Computed values

filled β-Mn-type Mo3Pd2N, point defect O_N, on 1 of 4 sublattice sites / r2SCAN / lattice parameter along the a axis: 6.829 angstrom / average of the 6 shortest interatomic distances from the doping site: 2.185 angstrom / change in average atomic volume: 0.236 %
cubic Y4Sb3Bi (space group Pm-3m, No. 221) / r2SCAN / lattice parameter along the a axis: 6.236 angstrom
tetragonal MgZr2In (space group P4/mmm, No. 123), point defect Pb_Mg, on 1 of 8 sublattice sites / r2SCAN / lattice parameter along the a axis: 4.441 angstrom / c-axis length: 4.456 angstrom / average of the 12 shortest interatomic distances from the doping site: 3.166 angstrom / change in average atomic volume: 0.608 %
TaRu2In (space group Fm-3m) / r2SCAN / lattice parameter along the a axis: 6.338 angstrom / density: 12.99 g/cm³ / average nearest-neighbour interatomic distance: 2.744 angstrom / smallest interatomic separation: 2.744 angstrom
monoclinic TiS3 (space group P21/m, No. 11), point defect Mn_S (site 1 of 3), on 1 of 24 sublattice sites / r2SCAN+rVV10 / lattice parameter along the a axis: 4.995 angstrom / length of lattice vector b: 3.402 angstrom / c-axis length: 8.914 angstrom / d_avg (doped site to nearest atom): 2.304 angstrom / change in average atomic volume: 1.196 %
BaCa3Pd, thin film exposing the (10-10) face, around 14 Å in thickness, indices relative to the ordered structure's axes / PBEsol / lattice parameter along the a axis: 6.636 angstrom / length of lattice vector b: 8.121 angstrom / average nearest-neighbour interatomic distance: 3.071 angstrom / thickness between the outermost atoms: 12.07 angstrom
monoclinic GaAlS2Se (space group Cm, No. 8), point defect Cd_Al, on 1 of 6 sublattice sites / r2SCAN / lattice parameter along the a axis: 12.54 angstrom / length of lattice vector b: 3.751 angstrom / c-axis length: 5.528 angstrom / average of the 4 shortest interatomic distances from the doping site: 2.550 angstrom / change in average atomic volume: 1.774 %
Sc2GaAlN4 (space group P2/m), In substituting for Al, 1 in 4 / r2SCAN / lattice parameter along the a axis: 5.286 angstrom / length of lattice vector b: 3.106 angstrom / c-axis length: 5.382 angstrom / average of the 6 shortest interatomic distances from the doping site: 2.235 angstrom / change in average atomic volume: 2.814 %
YbRhIn5 (space group P4/mmm), Ta substituting for Yb, 1 in 4 / r2SCAN / lattice parameter along the a axis: 4.592 angstrom / c-axis length: 7.362 angstrom / average of the 12 shortest interatomic distances from the doping site: 3.150 angstrom / change in average atomic volume: -2.448 %
rhombohedral ScZr2Rh4Zn (space group R-3m, No. 166) / r2SCAN / lattice parameter along the a axis: 4.510 angstrom / c-axis length: 22.16 angstrom / density: 8.987 g/cm³ / average nearest-neighbour interatomic distance: 2.726 angstrom / smallest interatomic separation: 2.697 angstrom
tetragonal Cu2ZnSnSe4 (space group I-42m, No. 121), point defect Hf_Sn, on 1 of 5 sublattice sites / r2SCAN / lattice parameter along the a axis: 5.695 angstrom / c-axis length: 11.38 angstrom / average of the 4 shortest interatomic distances from the doping site: 2.535 angstrom / change in average atomic volume: -0.264 %
rhombohedral Cd3InGaO6 (space group R3m, No. 160) / r2SCAN / lattice parameter along the a axis: 3.451 angstrom / c-axis length: 44.78 angstrom